Computed values

Within HSE06, In<sub>2</sub>Se in Pn-3m is found to have a V/N of 54.8 Å³ per atom.